First-principles data

Q: What does r2SCAN give for In segregated at the Σ3 (112)[11̄0] symmetric tilt grain boundary in fcc Cu (one solute per 0.63 nm² of boundary area) (remark: not checked against measurements)?
A: The surface segregation energy from a substitutional site in bulk Cu, solute left at its as-cleaved site (negative if bound) is -0.85 eV.

Task: estimate the scalar-relativistic r²SCAN result for the isolated neutral Ir–Tl diatomic system (lowest electronic state obtained, classical binary collision, repulsive part of the potential only, thallium on iridium at rest, incident energy in the lab frame) (remark: not checked against measurements).
Answer: nuclear stopping cross section per target atom at a projectile energy of 206 eV 612 eV Å², nuclear stopping cross section per target atom at a projectile energy of 619 eV 1230 eV Å², nuclear stopping cross section per target atom at a projectile energy of 2063 eV 2410 eV Å² and nuclear stopping cross section per target atom at a projectile energy of 6190 eV 4210 eV Å²